DFT results

In₃Pd (space group Immm) by DFT-PBEsol (remark: doubtful) -> average electron speed at the Fermi level 9.603 10⁵ m/s
WMoN2 (space group P3m1), P3m1 order with 6% unlike pairs by PET-OMAD-S (machine-learned potential) -> B_0 358 GPa
NiAs₂ (nickel diarsenide) (space group C2/c), +3% uniaxial strain along [001], other dimensions held by DFT-PBE (remark: doubtful: the gap is so narrow that the bands may be crossed or inverted) -> calculated band gap 0.13 eV; vs experimental value: unstrained NiAs2 (β, rammelsbergite, marcasite type, Pnnm): band gap 0.05 eV (ceramic, thermal gap, approximate, from data at 400-500 K, resistivity vs temperature)
Ti3C2Ge (space group P63/mmc), -2.4% biaxial strain in the (0001) plane by PET-OMAD-S (machine-learned potential) -> energy relative to the unstrained structure 16.80 meV/atom, average of the two in-plane principal stresses (tension taken as positive) -9.689 GPa